DFT results

Within DFT (PBEsol), Zn2SeTe (P3m1) is found to have a mean electron effective mass of 0.09 m_e.

ZnMoO4 (zinc molybdenum oxide) (C2/c) was studied in r²SCAN+D3(BJ), where its mean electron effective mass equals 1.81 m_e.

CuAgCdSnS4 (I-4) was studied in HSE12, where its mean electron effective mass equals 0.17 m_e.

Within hybrid DFT (HSE06), MgGa2SnO6 (R3) is found to have a mean electron effective mass of 0.27 m_e.